Task: estimate the r²SCAN result for γ-ZrH (-0.8% biaxial strain in the (001) plane) (remark: doubtful).
Answer: Fermi-surface average of v_F 3.407 10⁵ m/s